Computed values

GaCd2Mg4Li (I4/mcm)
functional: DFT-r2SCAN
density: 4.08 g/cm³
cohesive energy: 1.81 eV/atom
states at Fermi level: 0.337 per eV per atom

Nb2CN (R-3m)
functional: DFT-r2SCAN
density: 7.94 g/cm³
energy above competing phases: 62 meV/atom
cohesive energy: 7.25 eV/atom
states at Fermi level: 0.29 per eV per atom

Mg2SbN (Cmcm)
functional: DFT-r2SCAN
density: 4.31 g/cm³
energy above competing phases: 151 meV/atom
cohesive energy: 3.24 eV/atom
states at Fermi level: 0.29 per eV per atom

MgScB4 (P6/mmm)
functional: DFT-r2SCAN
density: 3.17 g/cm³
energy above competing phases: 8 meV/atom
cohesive energy: 5.62 eV/atom
states at Fermi level: 0.18 per eV per atom

Hg2AsP3 (Pc)
functional: r²SCAN+rVV10
density: 6.65 g/cm³
energy above competing phases: 26 meV/atom
cohesive energy: 2.50 eV/atom

CrB-type TaB
functional: DFT-r2SCAN
density: 14.19 g/cm³
energy above competing phases: -69 meV/atom
cohesive energy: 7.91 eV/atom
states at Fermi level: 0.20 per eV per atom
observed: density = 14.2 g/cm³ (orthorhombic, 298 K)

NbGaO4 (P21/c)
functional: DFT-r2SCAN
density: 5.75 g/cm³
cohesive energy: 5.94 eV/atom

HgK (Pm-3m)
functional: r²SCAN+rVV10
density: 5.74 g/cm³
energy above competing phases: 65 meV/atom
cohesive energy: 1.01 eV/atom
states at Fermi level: 0.87 per eV per atom
observed: HgK (HgK type, triclinic, P-1): density = 5.41 g/cm³ (X-ray density, calculated from measured cell)